Computed values

At the a dielectric-dependent hybrid+SOC level, the interface of KNbO3 with BaTiO3, pseudomorphic on KNbO3(001) shows a valence-band offset (KNbO3 minus BaTiO3) of -0.143 eV, a calculated energy gap of KNbO3 of 2.89 eV and a calculated energy gap of BaTiO3 of 3.18 eV. According to r2SCAN+rVV10, Hf3Te2 (001) grown on hexagonal BN (0001) has a minimum distance across the interface d_min of 3.60 Å and an interfacial dipole of 0.213 eV.